r2SCAN+D3(BJ)-ATM run on MgBi4O8 (space group P-1), +2% biaxial strain in the (001) plane finished: energy relative to the unstrained cell = 6.268 meV/atom, mean in-plane stress, positive in tension = 3.229 GPa
PET-OMat-S (machine-learned potential) run on GaAg3 (space group Pm-3m), +0.8% biaxial strain in the (111) plane finished: energy relative to the unstrained cell = 0.927 meV/atom, mean in-plane stress, positive in tension = 1.023 GPa
rMS-RPBEl run on zinc-blende GaN, -2% biaxial strain in the (110) plane finished: energy relative to the unstrained cell = 12.93 meV/atom, mean in-plane stress, positive in tension = -8.846 GPa
GGA-PBEsol run on InTi3N (space group Pm-3m), +2% biaxial strain in the (001) plane finished: energy relative to the unstrained cell = 4.499 meV/atom, mean in-plane stress, positive in tension = 3.112 GPa
r²SCAN run on Ag2BiAsO6 (space group C2), -1.2% uniaxial strain along [100] finished: energy relative to the unstrained cell = 0.912 meV/atom, uniaxial stress, positive in tension = -1.717 GPa
OFR2 run on ZnMg5O6 (space group R32), -1% biaxial strain in the (0001) plane finished: energy relative to the unstrained cell = 2.011 meV/atom, mean in-plane stress, positive in tension = -2.840 GPa
r²SCAN run on Al4GeO8 (space group C2/m), -1% uniaxial strain along [100] finished: energy relative to the unstrained cell = 0.561 meV/atom, uniaxial stress, positive in tension = -1.773 GPa
r²SCAN run on zinc-blende CdTe (space group F-43m), +3% shear strain between [001] and [110] finished: energy relative to the unstrained cell = 1.966 meV/atom, shear stress = 0.595 GPa
MEAM (force field) run on Co7Al (space group Fm-3m), -1.5% uniaxial strain along [001] finished: energy relative to the unstrained cell = 0.925 meV/atom, uniaxial stress, positive in tension = -1.623 GPa
GGA-PBEsol run on Ga2NP (space group R3m), +3% biaxial strain in the (0001) plane, other dimensions held finished: energy relative to the unstrained cell = 20.98 meV/atom, mean in-plane stress, positive in tension = 6.737 GPa
MACE-MPA-0+D3(BJ) (machine-learned potential) run on Zn5S2SeTe2 (space group R3m), +0.5% uniaxial strain along [1-100] finished: energy relative to the unstrained cell = 0.108 meV/atom, uniaxial stress, positive in tension = 0.290 GPa
TM run on AuLa2LiO2Se2 (space group P-4m2), +2.4% biaxial strain in the (001) plane, other dimensions held finished: energy relative to the unstrained cell = 11.90 meV/atom, mean in-plane stress, positive in tension = 4.209 GPa
r²SCAN run on SrCu2O2 (space group I41/amd), -0.8% uniaxial strain along [110] finished: energy relative to the unstrained cell = 0.175 meV/atom, uniaxial stress, positive in tension = -0.483 GPa
PET-OMat-S (machine-learned potential) run on AlGa3InN5 (space group R3m), -0.8% biaxial strain in the (0001) plane finished: energy relative to the unstrained cell = 1.811 meV/atom, mean in-plane stress, positive in tension = -2.973 GPa
SG4 run on BaCaAs2 (space group P-6m2), -1% uniaxial strain along [1-100] finished: energy relative to the unstrained cell = 0.552 meV/atom, uniaxial stress, positive in tension = -0.546 GPa
GGA-PBEsol run on HgAg2GeTe4 (space group I-4), -1.5% biaxial strain in the (001) plane finished: energy relative to the unstrained cell = 1.785 meV/atom, mean in-plane stress, positive in tension = -0.629 GPa
r²SCAN run on Rb4HClBr2 (space group P2/m), -3% uniaxial strain along [001], other dimensions held finished: energy relative to the unstrained cell = 2.528 meV/atom, uniaxial stress, positive in tension = -0.749 GPa
PBEsol+SOC run on In2CuAsSe2 (space group I-4m2), +3% biaxial strain in the (001) plane finished: energy relative to the unstrained cell = 8.834 meV/atom, mean in-plane stress, positive in tension = 1.820 GPa
GGA-PBEsol run on ZnMg2O3 (space group Immm), +1.2% shear strain between [010] and [100] finished: energy relative to the unstrained cell = 0.530 meV/atom, shear stress = 1.483 GPa
PET-OMAD-S (machine-learned potential) run on orthorhombic WP2, -2% biaxial strain in the (001) plane finished: energy relative to the unstrained cell = 13.92 meV/atom, mean in-plane stress, positive in tension = -7.819 GPa
GFN1-xTB (tight binding) run on Ga2AlBP4 (space group Amm2), -3% uniaxial strain along [010] finished: energy relative to the unstrained cell = 6.975 meV/atom, uniaxial stress, positive in tension = -3.877 GPa
GGA-PBEsol run on Al2B3N5 (space group I-4m2), +1% biaxial strain in the (100) plane finished: energy relative to the unstrained cell = 3.301 meV/atom, mean in-plane stress, positive in tension = 7.188 GPa
rev-vdW-DF2 run on AlRbPH (space group P63mc), +3% biaxial strain in the (0001) plane finished: energy relative to the unstrained cell = 12.28 meV/atom, mean in-plane stress, positive in tension = 2.880 GPa
WC run on SnSi2Ge3 (space group I-4m2), +2% uniaxial strain along [001] finished: energy relative to the unstrained cell = 2.575 meV/atom, uniaxial stress, positive in tension = 1.823 GPa
PET-MAD-S 1.6 (machine-learned potential) run on InHg2AgSe4 (space group I-42m), -3% biaxial strain in the (001) plane, other dimensions held finished: energy relative to the unstrained cell = 17.49 meV/atom, mean in-plane stress, positive in tension = -3.478 GPa
PET-MAD-S 1.6+D3(BJ) (machine-learned potential) run on Li3MoO3F3 (space group R3), -2% biaxial strain in the (0001) plane finished: energy relative to the unstrained cell = 3.955 meV/atom, mean in-plane stress, positive in tension = -3.318 GPa
MACE-MPA-0 (machine-learned potential) run on Al2CuNiPt2Ti2 (space group P-4m2), -1% uniaxial strain along [001] finished: energy relative to the unstrained cell = 0.091 meV/atom, uniaxial stress, positive in tension = -0.227 GPa
MACE-MPA-0 (machine-learned potential) run on La4SnSe3 (space group I4/mmm), +1.6% uniaxial strain along [100], other dimensions held finished: energy relative to the unstrained cell = 3.226 meV/atom, uniaxial stress, positive in tension = 2.077 GPa
r²SCAN run on hexagonal La2O3 (space group P-3m1), +3% uniaxial strain along [11-20], other dimensions held finished: energy relative to the unstrained cell = 9.263 meV/atom, uniaxial stress, positive in tension = 5.827 GPa
GGA-PBEsol run on GaIn3Mg2O8 (space group R-3m), -3.6% biaxial strain in the (11-20) plane finished: energy relative to the unstrained cell = 25.27 meV/atom, mean in-plane stress, positive in tension = -9.198 GPa
r²SCAN run on hexagonal GaP, -1.5% biaxial strain in the (11-20) plane finished: energy relative to the unstrained cell = 5.842 meV/atom, mean in-plane stress, positive in tension = -3.052 GPa
r²SCAN run on Cs2KZrOH5 (space group I4mm), +1% uniaxial strain along [100], other dimensions held finished: energy relative to the unstrained cell = 0.232 meV/atom, uniaxial stress, positive in tension = 0.353 GPa